formula	space group	case	method	result
SnSc3O(100) slab	P4/mbm	12.3 Å film	r2SCAN	density of states within about 0.2 eV of the Fermi energy 0.902 states/eV per atom
Ti2Co3Al	Cmmm	(100) surface, 6.2 Å film	PBEsol	density of states within about 0.2 eV of the Fermi energy 0.889 states/eV per atom; maximum atom-resolved spin moment 0.000 μB
AgTi2Zr3(110) slab	P4/mmm	8.7 Å film	mTASK	density of states within about 0.2 eV of the Fermi energy 1.122 states/eV per atom
AlIrMn2(110) slab	F-43m	6.2 Å film	LDA	density of states within about 0.2 eV of the Fermi energy 0.977 states/eV per atom; near-E_F spin polarization -20.44 %; maximum atom-resolved spin moment 3.879 μB